At the r2SCAN+U shifted to the HSE06 gap level, monoclinic CaMoO<sub>3</sub> (P2<sub>1</sub>/c) shows a direct absorption at 589 nm of 30 per μm.